First-principles data

Formula, Space group, System, Theory, Mean atomic volume [Å^3/atom]
InAl2Sb3, P3m1, +0.5% uniaxial strain along [0001], PBE+D3, 32